Crystal  Functional  Distance to the nearest Cu atom (at the easiest hop's saddle) [Å]  Height above the clean surface's outermost atom (at the easiest hop's saddle) [Å]  Bader charge (at the easiest hop's saddle) [e]  Magnitude of its Hirshfeld spin moment (at the easiest hop's saddle) [μB]
single Al adatom on Cu(110) with both in-plane lattice constants reduced by 3%  r2SCAN+rVV10  2.36  1.05  1.16  0.00